Calculated properties

product complex of the gas-phase protolysis MnCp2 + CH3OH → Mn(CH3O)Cp + CpH, sextet by r2SCAN-D4//ωB97X-D3(BJ) (remark: not checked against measurements; a ground state's spin is unsure) → enthalpy change from the free reactants at 298 K -1.1 kJ mol⁻¹